HSE06 run on a Ga vacancy near the interface of amorphous HfO2 on amorphous InGa3Zn2O8, 3.0 Å into the amorphous InGa3Zn2O8 from interface 1 (remark: one site in one model; the defect moves or rebonds away from this site; includes a wider rearrangement of the stack; this method missed its lab check) finished: (+2/0) charge transition level above the VBM of amorphous InGa3Zn2O8 = 1.00 eV
HISS run on O vacancy in the vicinity of the a-InGa3Zn2O8/a-Al2O3 interface, interface 1, depth 2.6 Å into a-InGa3Zn2O8, CN(Ga) = 1, CN(Zn) = 2 (remark: one site in one model; the glass itself may hold the carrier; includes a wider rearrangement of the stack; not converged with the cell's size; a lower structure may be missing; the same calculation in HSE06 missed its lab check) finished: (+2/0) charge transition level above the VBM of amorphous InGa3Zn2O8 = 3.20 eV